DFT results

formula  space group  system  functional  result
HfNbN  P4/mmm  -  DFT-PBEsol  formation energy from the elements -1.2 eV atom⁻¹
BeIn2GeN4 (102)  I-4  -  r²SCAN+rVV10  specific surface energy 2.0 J/m²
NiSiTeO6  P312  -  r²SCAN+U  modulus of rigidity 93 GPa; elastic modulus 236 GPa
PbBiTe2I  P21/m  -  HSE06+D3  theoretical Eg 0.5 eV
copper magnesium tantalum oxide (Cu4MgTa3O12)  R3  temperature: 300  Boltzmann equation in r²SCAN+U  mean phonon Γ/ω (r2SCAN+U, 300 K) 2.4 %; relative contribution of phonon coherences to the lattice thermal conductivity at 300 K (BTE, r2SCAN+U) 13.21 %
cesium copper sulfide (CsCuS2)  Cmcm  -  DFT-r2SCAN  modulus of rigidity 6 GPa; elastic modulus 16 GPa
magnesium gold antimonide (MgAuSb)  F-43m  -  r²SCAN+rVV10  cell volume per atom 22 Å³ per atom
Nb5AlSb2  I4/mcm  -  r²SCAN+rVV10  mass density 8.37 g/cm3; formation energy with respect to competing phases 10 meV per atom; cohesive energy (E_coh) 5.79 eV atom⁻¹; DOS at the Fermi level 0.44 per eV per atom